Calculated properties

Calculations on ZrHf5C3N3 (space group Cm) with SCAN yield a density of states within about 0.4 eV of the Fermi level of 0.228 states/eV per atom and an energy of mixing from ZrHf5N6 and ZrHf5C6 in the C2/m structure of -66.51 meV/atom.